Calculations on Ru at the Si position in IrSi (space group Pnma, No. 62) with RPBE on r2SCAN geometries (remark: not checked against measurements) yield a solution energy (against bulk Ru and bulk Si) of 3.35 eV.